Simulation summary

Formula; Space group; System; Method; Result
Ti2Ta2C3(0 0 1) surface; C2/m; 10.4-Å-thick slab; r2SCAN+SOC; density of states within about 0.2 eV of the Fermi level 0.460 states/eV per atom
Hf3S5Te; P31m; point defect F_i×, 27-atom supercell, referenced to the pure elements; rVV10; defect formation energy -2.01 eV
Sc3InN4; Pmmn; (001) surface, 12.7 Å film; r2SCAN; ionization potential 4.51 eV
gadolinium(III) fluoride (GdF3); Pnma; (1 0 0) surface, 9.8-Å-thick slab; HSEsol; ionization potential 8.94 eV